crystal  case  theory  remark  core-level Zr 3d5/2 binding-energy shift (relative to the substrate's own line) [eV]
bare monoclinic ZrO2(-111)  surface Zr atom (bonded to 6 O, and to O of the adsorbate; 1.3 Å below the adsorbate-free surface's top heavy atom) beside intact adsorbed AlMe2(OiPr), coverage 0.75 per nm²  HSE06 ΔSCF on r²SCAN+rVV10 geometries  its lab check passed, but had no case like this; less sure for a transition metal in a compound  0.08